Computed values

ZnCN₂ (I4̄2d, #122) | G0W0 with the Bethe-Salpeter equation (from r²SCAN) | G0W0-BSE energy of the first direct exciton: 5.28 eV | calculated exciton binding energy included in the optical gap: 0.78 eV
GaAlSb₂ (P4̄m2, #115) | G0W0 with the Wannier-Mott model (from r²SCAN) | G0W0-BSE energy of the first direct exciton: 1.37 eV